First-principles data

[r2SCAN meta-GGA] NH4CsCl2 in #141: N–H nearest-neighbor distance = 1.02 Å, H–Cl nearest-neighbor distance = 2.56 Å, Cs–Cl nearest-neighbor distance = 3.38 Å
[r²SCAN+U] CsCoCl3·2H2O in Pcca: average volume of cesium atoms by Bader partitioning = 37.3 Å^3, average volume of cobalt atoms by Bader partitioning = 10.3 Å^3, average volume of oxygen atoms by Bader partitioning = 17.6 Å^3, average volume of hydrogen atoms by Bader partitioning = 2.1 Å^3, average volume of chlorine atoms by Bader partitioning = 30.5 Å^3